DFT results

## the reaction Rh(cyclo[CCH2CH2CHCHCH2CH2CH])(EtCp)* → Rh(EtCp)* + cyclo[CCH2CH2CHCHCH2CH2CH]* on Rh(100)
optB88-vdW//rev-vdW-DF2 results
remark: the same calculation in rev-vdW-DF2 missed its lab check; an adsorbate's ring lies on the surface, and has nearly left its metal; a much lower path may exist; DFT didn't follow the whole path; the saddle is mainly another motion than the bond's breaking
barrier height from the adsorbed reactant to the transition state: 1.75 eV